{"formula": "gaseous (1,3-cyclohexadiene)(methylcyclopentadienyl)iridium (Ir(MeCp)(chd))", "case": "C atom (bonded to H, 2 C and Ir; C-C 1.44 Å, C-Ir 2.18 Å; one of 2 alike), isolated molecule", "xc": "RPBE ΔSCF on r²SCAN+rVV10 geometries", "remark": "its lab check passed, but lacked some of these elements", "C 1s core-electron binding energy (CEBE) relative to vacuum after calibration to a single measured line [eV]": 289.87, "XPS chemical shift of C 1s vs. C bonded to 4 H in CH4(g) [eV]": -0.97}
{"formula": "bare α-Al2O3 (0001) substrate", "case": "reacted HfI4 (split into HfI3 (on Al and O) and I (on Al)), coverage 0.73 per nm²", "xc": "r²SCAN on r²SCAN+rVV10 geometries", "remark": "other products may be lower", "vacuum level (VL) shift due to the adsorbate, referenced to the adsorbate-free surface [eV]": 0.44}
{"formula": "wurtzite AlN", "sg": "P63mc", "case": "As on Al's site, charge 0, atom: As with 3 N at 1.93 to 1.94 Å, part of the defect", "xc": "PBEsol ΔSCF on r²SCAN geometries", "remark": "such values missed their lab check", "As 3d core-level binding energy shift relative to substitutional As on the Al site in charge state +2 [eV]": -2.48}
{"formula": "zincblende GaP", "case": "v_P center, charge -2, spin 1/2, about C2 symmetry", "xc": "DD-PBE0 on HSE06 geometries", "remark": "this charge is never the stable one", "net unpaired spin on all gallium atoms combined [electrons]": 0.61, "net unpaired spin on all phosphorus atoms combined [electrons]": 0.39}
{"formula": "low-density amorphous structure of InGaZnO4 at 4.75 grams per cubic centimetre", "case": "O atom (bonded to 2 In and 1 Zn; 3.81 Å from the defect) at an O vacancy holding two H (charge +2; as one H on metal and a hydroxyl; the missing O was bonded to 2 In, 1 Ga and 1 Zn; nearest metals Ga at 1.9 Å, In at 2.2 Å, In at 2.6 Å, Zn at 2.6 Å and Zn at 3.5 Å)", "xc": "HSE06 on r²SCAN geometries", "remark": "such values missed their lab check; a learned potential made the glass", "¹⁷O quadrupolar coupling constant C_Q [MHz]": 5.37}
{"formula": "monoclinic HfO2(001) slab supported on non-crystalline SiO2", "case": "Hf atom (bonded to 2 H at 2.02 Å and 6 O at 2.10 to 2.40 Å; bonded to the added H; 1.4 Å into the monoclinic HfO2 from the interface) at an O vacancy with added 2 H (charge 0; 1.2 Å into the monoclinic HfO2 from the interface) in a stack", "xc": "r²SCAN ΔSCF on HSE06 geometries", "remark": "atoms' shifts narrowly missed their lab check; one small model of the interface; the frozen core made Hf's shifts 21% too large in test molecules", "Hf 4f BE shift vs. the mean BE inside defect-free m-HfO2 [eV]": 0.54}
{"formula": "Cl at the asymmetric 52.2° grain boundary (3 -4 0)/(2 -11 10) (Σ75) in fcc Rh", "case": "lowest arrangement found, 3.69 solute atoms per nm²", "xc": "PBEsol", "remark": "not checked against measurements; the solute changed the boundary's structure", "average segregation energy per solute atom, referenced to the solute's most stable site in bulk Rh (negative = bound) [eV]": -2.49}
{"formula": "Si(111) with every top Si atom bearing a single H", "case": "etch step (*Si)3SiH + H2O(g) + H2O(g) → (*Si)3Si(OH) + H2(g) + H2O(g) (H2O replacing H, with a second H2O as the proton's relay), 1.15 nm² cell", "xc": "r²SCAN+rVV10", "remark": "not checked against measurements", "E_ads of both molecules together before reaction (negative if bound) [eV]": -0.49, "reaction energy from the separated reactants to the separated products [eV]": -0.61, "reaction energy before product desorption, relative to the separated reactants [eV]": -0.91, "desorption energy of the two gaseous products together [eV]": 0.31}
{"formula": "amorphous Ga-Zn-O with Ga:Zn = 1:5", "case": "Zn atom (bonded to 4 O; to 3 O without the defect; 2.40 Å from the defect) at interstitial H (charge -1; as a hydroxyl; nearest metals Zn at 2.4 Å, Zn at 2.4 Å, Zn at 2.6 Å, Zn at 2.6 Å and Zn at 3.3 Å)", "xc": "HSE06 on r²SCAN geometries", "remark": "such values missed their lab check; a learned potential made the glass; it may ionize in a larger cell; metals trap two of the electrons, and in HSE06 such forms are almost never as stable as charge +1; includes a lasting rearrangement of the glass", "electric quadrupole interaction constant C_Q(⁶⁷Zn) [MHz]": 26.3}
{"formula": "adlayer of atomic Si on Si-terminated C49-TiSi2(021) (axes a < c < b)", "case": "1.36 nm² cell", "xc": "rev-vdW-DF2", "remark": "not checked against measurements; at best metastable in rev-vdW-DF2", "adlayer formation energy per adsorbate at 14.7/nm², with gaseous SiH4 and H2 as reference states [eV]": -0.20, "adlayer formation energy per adsorbate at 18.4/nm², with gaseous SiH4 and H2 as reference states [eV]": -0.02}
{"formula": "α-cristobalite SiO2(101) with 4.9 single silanols per nm²", "case": "surface O atom (bonded to H and Si, and to Sn of the adsorbate; donating an H bond to O; level with the adsorbate-free surface's top heavy atom) beside intact adsorbed SnCl4, coverage 0.61 per nm²", "xc": "r²SCAN+rVV10", "bond distance R(O–H) [Å]": 0.98, "bond distance R(O–Si) [Å]": 1.66, "d(O–Sn_ads) [Å]": 2.36, "donated H-bond length (H···O) [Å]": 2.13}
{"formula": "LuPdIn", "sg": "P-62m", "case": "(0001) top surface, current along [11-20], single crystal with fully diffuse surfaces", "xc": "r²SCAN + a Boltzmann size-effect model", "remark": "not checked against measurements; its bulk resistivity comes from a calculation that missed its lab check; the phonons aren't converged", "resistivity of a 5 nm wide square wire at 295 K [μΩ·cm]": 93.1, "resistivity of a 10 nm wide square wire at 295 K [μΩ·cm]": 74.7, "resistivity of a 20 nm wide square wire at 295 K [μΩ·cm]": 65.1}
{"formula": "aqueous conversion of [MoO3(C2H4NO2)(H2O)]⁻ (distorted octahedral, singlet, ligand bound by 1 amine N and 1 carboxyl O) to [MoO3(C2H4NO2)]⁻ (trigonal bipyramidal, singlet, ligand bound by 1 amine N and 1 carboxyl O)", "case": "balanced by liquid water; ligand, in any protonation state: glycinate", "xc": "r²SCAN-D4/SMD//B3LYP-D4 with no outer waters", "remark": "not checked against measurements", "change in standard Gibbs free energy at 25 °C [kJ mol⁻¹]": -4.8}
{"formula": "GaAs", "sg": "F-43m, cubic", "case": "Na interstitial at the (111) intrinsic stacking fault, charge +1, relative to its lowest site in the bulk on the polar fault's lower-energy side", "xc": "HSE06 on r²SCAN geometries (VASP)", "remark": "not checked against measurements; uncertain by about 0.005 eV from the potential step across the fault", "site energy at 1.6 Å from the fault center toward the cation face, next to 3 Ga and 3 As [eV]": -0.449}
{"formula": "ferroelectric LiNbO3", "sg": "R3c, rhombohedral", "case": "Mg_i center, with the pure elements as reservoirs", "xc": "rev-vdW-DF2 with HSE06 band edges", "remark": "a lower state may be missing; the guest may have taken a host atom's site; not checked against measurements", "E_form (EF at midgap) [eV]": -4.11, "equilibrium charge state for a mid-gap Fermi level [e]": 2}
{"formula": "gas-phase ligand exchange via proton transfer ScCl3 + (CH3)2NNH2 → Sc(CH3N(CH3)NH)Cl2 + HCl", "xc": "collision-limit rate theory on r²SCAN-D4//ωB97X-D3(BJ)", "remark": "the same calculation in ωB97M-V missed its lab check on rates; no saddle was found, and the real rate may be far lower; the pair may be trapped as a complex", "base-10 logarithm of an upper limit to the limiting high-pressure rate constant k∞ in cm³ molecule⁻¹ s⁻¹ at 100 °C": -12.6, "base-10 logarithm of an upper limit to the limiting high-pressure rate constant k∞ in cm³ molecule⁻¹ s⁻¹ at 200 °C": -12.2, "base-10 logarithm of an upper limit to the limiting high-pressure rate constant k∞ in cm³ molecule⁻¹ s⁻¹ at 300 °C": -11.8, "base-10 logarithm of an upper limit to the limiting high-pressure rate constant k∞ in cm³ molecule⁻¹ s⁻¹ at 400 °C": -11.6}
{"formula": "pristine NiAl (110) facet", "case": "I atom (bonded to 2 Ni and Al of the surface; one of 3 alike) of reacted SiI4 (split into Si (on Al and Ni) and 4 × I (on Al and Ni)), coverage 1.08 per nm²", "xc": "RPBE ΔSCF on r²SCAN+rVV10 geometries", "remark": "not checked against measurements; other products may be lower", "chemical shift of the iodine 3d5/2 binding energy relative to iodine bonded to silicon in SiI4 vapour, corrected by adding the work function of the adsorbate-free surface [eV]": -1.86}
{"formula": "cristobalite-like GeSe2", "sg": "I-42d, tetragonal", "case": "substitutional vanadium on the Ge site", "xc": "r²SCAN+rVV10 with HSE06 band edges", "remark": "such peaks were too low in GaN; this method missed its lab check on levels", "emission maximum assuming radiative hole capture by a center of charge -1 [eV]": 1.08}
{"formula": "beta-Si3N4", "sg": "P63/m", "case": "C on Si's site next to a vacancy of N, charge 0, spin 1/2, on the N site with 3 Si at a mean 1.73 Å, about Cs symmetry, nucleus: N with 1 C at 1.45 Å and 2 Si at 1.76 Å, 1.45 Å from the atom with the most spin", "xc": "DD-PBE0 on HSE06 geometries", "remark": "the sign means little, as η is near 1", "quadrupolar coupling constant CQ for nitrogen-14 [MHz]": -3.22}
{"formula": "gas-phase reaction Ni(Me-amd)2 → NiH(Me-amd) + CH3NC(CH3)NCH2", "case": "Me-amd: N,N'-dimethylacetamidinate", "xc": "transition-state theory on r²SCAN-D4//ωB97M-V with Lindemann falloff", "remark": "the same calculation in ωB97M-V missed its lab check on main-group rates; the saddle lies below the separated products; a ground state's spin is unsure; a bond opens before this saddle, over an unknown barrier; the products need a change of spin", "log10 of the upper limit to the rate constant in s⁻¹ at 300 °C in 100 Pa of N2": -4.3}
{"formula": "the aqueous equilibrium [Sc(H2O)7]³⁺ + NO3⁻ ⇌ [Sc(NO3)(H2O)5]²⁺ + 2 H2O", "case": "ligand, in any protonation state: nitrate", "xc": "DLPNO-CCSD(T)/CBS//B3LYP-D4 plus ωB97M-V/SMD solvation with no outer waters", "remark": "the same calculation in ωB97M-V/SMD missed its lab check; the method's mean absolute error on like measurements is 9.5 log units", "lg K for complex formation at 25 °C": 8.7}
{"formula": "AlFI3 on the Al/Rh-terminated (110) surface of RhAl", "xc": "rev-vdW-DF2", "remark": "this method missed its lab check; an adsorbate has partly split; some starts fell apart, so it may be short-lived", "formation energy relative to Al(s), HF(g), HI(g) and H2(g) [eV]": -7.74}
{"formula": "dissociation of adsorbed Si3H8 into SiH3SiHSiH3* and H* on Si-terminated NiSi2(111)", "xc": "RPBE//rev-vdW-DF2", "transition-state energy referenced to the vapor-phase reactant [eV]": 0.90}
{"formula": "amorphous In-Ga-Zn oxide (In:Ga:Zn = 2:2:1)", "case": "H atom (of a hydroxyl; nearest O at 0.986 and 1.70 Å; its O has Zn at 1.99 Å (which has 4 O), In at 2.15 Å (6 O)) at interstitial H (charge +1; as a hydroxyl; nearest metals Zn at 2.3 Å, Zn at 2.5 Å, In at 2.7 Å, Ga at 2.9 Å and Ga at 3.0 Å)", "xc": "LAK on r²SCAN geometries", "remark": "such values missed their lab check, which had only other elements; a learned potential made the glass; includes a lasting rearrangement of the glass", "²H quadrupole coupling constant C_Q [MHz]": 0.225, "ηQ": 0.01}